Compound; Space group; System; Theory; Magnetization M [μB/atom]; observed
cubic perovskite potassium trifluoronickelate; -; (001) in-plane biaxial strain of +1.5%; TPSS; 0.00; -
Co3 Ga1; Pm-3m; (001) in-plane biaxial strain of -2%; OFR2; 1.02; -
Co1 Mn1 Sn1; I4mm; -; PBEsol+SOC; 1.52; Co1 Mn1 Sn1 (Ni2In type, P63/mmc): saturation moment per atom = 0.7 μB
Co2Ga2Se5; P-3m1; on the lattice of Mn2Ga2Se5; rVV10; 0.22; -